Computed values

hybrid DFT (HSE06) run on TiMnRhSn (F-43m), neutral Rh-on-Mn antisite, 32-atom cell (remark: doubtful) finished: net spin moment of the cell = 2 μB, largest spin moment on one atom = 0.801 μB
DFT (r2SCAN) run on Cs2GeAs2 (Ibam), neutral Ge-on-As antisite defect (Ge_As), supercell of 30 atoms finished: net spin moment of the cell = 1 μB, largest spin moment on one atom = 0.289 μB
AK13 run on VTaO4 (I4_1md), neutral vacant Ta site (Va_Ta), supercell of 36 atoms finished: net spin moment of the cell = 7 μB, largest spin moment on one atom = 1.922 μB
DFT (r2SCAN) run on SrGd2Al2O7 (I4/mmm), neutral O vacancy (site 2 of 3), 48-atom cell finished: net spin moment of the cell = 56 μB, largest spin moment on one atom = 6.963 μB
DFT (r2SCAN) run on HgB4O7 (Pmn21), neutral O vacancy (site 1 of 4), 48-atom cell (remark: doubtful) finished: net spin moment of the cell = 0.376 μB, largest spin moment on one atom = 0.397 μB
r²SCAN+D3(BJ) run on rutile GeO2, vanadium at the Ge position, 1 in every 8 substituted finished: net spin moment of the cell = 1 μB, largest spin moment on one atom = 0.870 μB
r²SCAN+rVV10 run on Te4O9 (R-3), Nb substituting for Te (6-fold site), 1 in 8 (remark: doubtful) finished: net spin moment of the cell = 0.407 μB, largest spin moment on one atom = 0.027 μB
DFT-PBEsol run on Y3MnAlS7 (P6_3) finished: net spin moment of the cell = 10 μB, largest spin moment on one atom = 4.113 μB
hybrid DFT (HSE06) run on Ga3NPAs (P3m1), neutral vacant Ga site (Va_Ga) (site 4 of 6), supercell of 36 atoms (remark: doubtful) finished: net spin moment of the cell = 1 μB
r²SCAN+D3(BJ) run on CsHf2Br9 (P2/c), S at the Br position (S_Br) (site 2 of 5), 1 in every 36 substituted finished: net spin moment of the cell = 1 μB, largest spin moment on one atom = 0.615 μB
DFT-PBEsol run on NiBiF5 (C2/c), Fe substituting for Ni, 1 in 4 (remark: not the ground state) finished: net spin moment of the cell = 10 μB, largest spin moment on one atom = 3.616 μB
r²SCAN+D3(BJ)-ATM run on ordered Sc0.2Al0.8N (I-4m2), neutral Al interstitial (Al_i), supercell of 50 atoms finished: net spin moment of the cell = 1 μB, largest spin moment on one atom = 0.221 μB
DFT-PBEsol run on K3Au3As2 (R-3m), Pb at the Au position (Pb_Au), 1 in every 12 substituted (remark: doubtful) finished: net spin moment of the cell = 0.333 μB, largest spin moment on one atom = 0.084 μB
DFT-PBEsol run on PbFe2P4O14 (P-1), neutral Pb-on-Fe antisite defect (Pb_Fe) (site 2 of 2), supercell of 42 atoms (remark: not the ground state) finished: net spin moment of the cell = 14 μB, largest spin moment on one atom = 3.907 μB
PBEsol+SOC run on Rb2FeSe2O6 (R-3m), neutral O interstitial (O_i), supercell of 44 atoms finished: net spin moment of the cell = 17.99 μB, largest spin moment on one atom = 3.817 μB, largest orbital moment on one atom, in size = 0.109 μB
DFT-PBEsol run on Mg2SiO4 (P-3m1), Zn at the Si position (Zn_Si), 1 in every 6 substituted finished: net spin moment of the cell = 2 μB, largest spin moment on one atom = 0.407 μB
DFT-PBEsol run on alpha-FeSi2, As at the Si position (As_Si), 1 in every 16 substituted (remark: doubtful) finished: net spin moment of the cell = 0.742 μB
r²SCAN+D3(BJ) run on Rh2O3(II)-type Al2O3, Sn at the Al position (Sn_Al), 1 in every 16 substituted (remark: doubtful: the cell isn't fully relaxed) finished: net spin moment of the cell = 1 μB, largest spin moment on one atom = 0.222 μB
rSCAN run on CsMnCrF6 (P312), neutral Li interstitial, 27-atom cell finished: net spin moment of the cell = 25 μB, largest spin moment on one atom = 4.604 μB
r²SCAN+rVV10 run on chalcopyrite AgInS2 (I-42d), Mo at the Ag position (Mo_Ag), 1 in every 8 substituted (remark: doubtful) finished: net spin moment of the cell = 0.185 μB, largest spin moment on one atom = 0.063 μB
DFT (r2SCAN) run on hexagonal LaBr3, neutral vacant La site (Va_La), supercell of 24 atoms finished: net spin moment of the cell = 3 μB, largest spin moment on one atom = 0.303 μB
DFT-PBEsol run on spinel Ni2GeO4, Cr at the Ge position (Cr_Ge), 1 in every 4 substituted (remark: doubtful) finished: net spin moment of the cell = 14 μB, largest spin moment on one atom = 1.527 μB
DFT-PBEsol run on Rb4CdP2 (R-3m), Ge at the P position (Ge_P), 1 in every 8 substituted finished: net spin moment of the cell = 1 μB, largest spin moment on one atom = 0.236 μB
DFT (LDA) run on columbite TiO2, Cu at the Ti position (Cu_Ti), with 12.5% copper finished: net spin moment of the cell = 1.014 μB, largest spin moment on one atom = 0.435 μB
DFT (r2SCAN) run on Ba2La2ZnW2O12 (R-3), Nb at the W position (Nb_W), 1 in every 4 substituted finished: net spin moment of the cell = 0.999 μB, largest spin moment on one atom = 0.166 μB
DFT (LDA) run on ScInO3 (R3), P at the O position (P_O) (site 2 of 2), 1 in every 24 substituted finished: net spin moment of the cell = 1 μB, largest spin moment on one atom = 0.571 μB
r²SCAN+D3(BJ) run on RbHSeO4 (P1), F substituting for O (site 5 of 12), 8.33% F finished: net spin moment of the cell = 1 μB, largest spin moment on one atom = 0.224 μB
PBEsol+SOC run on Ba2AlNbO6 (Fm-3m), Mo at the Nb position (Mo_Nb), 1 in every 4 substituted finished: net spin moment of the cell = 0.994 μB, largest spin moment on one atom = 0.712 μB, largest orbital moment on one atom, in size = 0.337 μB
PBEsol+SOC run on M-GdTaO4, Hf at the Gd position (Hf_Gd), 1 in every 4 substituted finished: net spin moment of the cell = 19.92 μB, largest spin moment on one atom = 6.670 μB, largest orbital moment on one atom, in size = 0.149 μB
DFT (r2SCAN) run on Ga5Al3P5As3 (Pm), neutral Ga-on-As antisite defect (Ga_As) (site 1 of 3), supercell of 32 atoms (remark: doubtful: the moment doesn't fit the electron count, so bands are partly filled on this k-mesh) finished: net spin moment of the cell = 0.511 μB, largest spin moment on one atom = 0.068 μB
DFT (r2SCAN) run on ScGa3Al3N7 (Cm), C at the N position (C_N) (site 3 of 7), 1 in every 21 substituted finished: net spin moment of the cell = 1 μB, largest spin moment on one atom = 0.444 μB
DFT-PBEsol run on Cu3VS4 (I-42m), neutral vacant vanadium site (Va_V), supercell of 32 atoms (remark: doubtful) finished: net spin moment of the cell = 0.369 μB, largest spin moment on one atom = 0.018 μB